Simulation summary

[PET-OMat-S (machine-learned potential)] Ba2Li2S2Se3Zr (space group C2/m) (remark: doubtful: the cell and its end members may not have kept one structure): energy of mixing from Li2Ba2ZrS5 and Li2Ba2ZrSe5 in the C2/m structure = 14.73 meV/atom